Simulation summary

Crystal	Space group	Theory	Result
WGeSi	#107	PET-OMat-S (machine-learned potential)	bulk elastic modulus 188 GPa
NbW3SeS3Te4	Pm	optB88-vdW	energy relative to the composition-weighted average of NbW$_{3}$Se$_{4}$Te$_{4}$ and NbW$_{3}$S$_{4}$Te$_{4}$ in their Pm forms -6.592 meV/atom